With PBEsol on HSE06 geometries, we obtain for a zirconium vacancy (V_Zr) in monoclinic ZrO2 (P21/c) (charge -1, spin 1/2, about C1 symmetry, nucleus: Zr with 7 O at 2.03 to 2.29 Å, 3.13 Å from the atom with the most spin) (remark: the state is in doubt; the isotropic part is numerically unsure by about 3 MHz; the isotropic part lacks core polarization) an isotropic ⁹¹Zr hyperfine coupling a of 4.04 MHz.
Calculations on gallium on the hafnium site (Ga_Hf) in ordered Hf0.5Zr0.5O2 (Pc) (polar orthorhombic phase, Hf and Zr in alternate (001) planes, charge 0, spin 1/2, about C1 symmetry, nucleus: Zr with 7 O at 2.01 to 2.36 Å, 2.36 Å from the atom with the most spin) with PBEsol on HSE06 geometries (remark: a lower, rearranged state exists; the isotropic part is numerically unsure by about 3 MHz; the isotropic part lacks core polarization) yield an isotropic ⁹¹Zr hyperfine coupling a of 4.70 MHz.
Calculations on a silicon vacancy (V_Si) in ZrSiO4 (I41/amd) (charge -3, spin 1/2, about Cs symmetry, nucleus: Zr with 8 O at 2.06 to 2.27 Å, 2.06 Å from the atom with the most spin) with DD-PBE0 on HSE06 geometries (remark: this charge is never the stable one; the isotropic part is numerically unsure by about 3 MHz; the isotropic part lacks core polarization) yield an isotropic ⁹¹Zr hyperfine coupling a of 2.90 MHz.